DFT results

Compound & Space group & System & Method & Theoretical band gap [eV] \\
\hline
La3Pt2NiIn3 & P-62m, no. 189 & (10-10) surface, thickness t = 19.7 Å & HISS & 0.00 \\
Y8Zn2In & C2/m, no. 12 & - & optPBE-vdW & 0.00 \\
Ga6AsP5 & R3, no. 146 & - & HSE & 2.05 \\
InSbTe3 & P2/m, no. 10 & two-dimensional crystal, 1L & r2SCAN+D3(BJ) & 0.00 \\
Hg3STe2 & Cmc21 & (100) surface, 6.7 Å film & SG4 & 1.20 \\
Zr2MoAu & P4/mmm, no. 123 & (110) surface, thickness t = 4.8 Å & HSE03+SOC & 0.00 \\
Be4SiGe3P2Sb2As4 & P1, no. 1 & - & HSE & 0.52 \\
ZrTeHI & R3m, no. 160 & two-dimensional crystal, 1L & HSE06+D3(BJ) & 2.25 \\
CoNiInSb & P21 & - & HSE12s+SOC & 0.00 \\
TeSeO4 & Ima2, no. 46 & - & r²SCAN & 3.34 \\
Cs2MnBr6 & - & (111) film, about 12 Å thick (on the ordered crystal's own axes) & r²SCAN & 0.77 \\
ScPd7Ge2 & - & (100) film, about 8 Å thick (on the ordered crystal's own axes), with Pt for the outermost Pd & GGA-PBEsol & 0.00 \\
CoPdCuSn & P3m1, no. 156 & - & PBEsol+DMFT & 0.00 \\
Mg3Y3Pt2Al & P-62m, no. 189 & (10-10) surface, thickness t = 19.3 Å & HSE & 0.00 \\
dichromium boride (Cr2B) & - & (010)-cut slab, around 7 angstroms thick, outermost chromium swapped out for iron & GGA-PBEsol & 0.00 \\
K2MnGeF6 & R-3, no. 148 & (10-10) surface, thickness t = 5.2 Å & HSE12 & 4.31 \\
RaSb2O6 & P-31m, no. 162 & - & r²SCAN & 3.59 \\
InGe6Te8 & R-3, no. 148 & - & HSE12s & 0.00 \\
Zn2CdBeS2Te2 & Pm & - & PBE0 & 2.29 \\
Ag2In2STe3 & C2 & - & DD-RSH-CAM & 1.20 \\
TaVSi2P2 & P4mm, no. 99 & - & HSE & 0.00 \\
GdCu & - & (110)-cut slab, around 12 angstroms thick, outermost copper swapped out for silver & HSE & 0.00 \\
Ag2In2S3O & Pm, no. 6 & - & evGW0@PBEsol & 1.35 \\
PdCu3 & - & (100)-cut slab, with a thickness of about 7 Å & GGA-PBEsol & 0.00 \\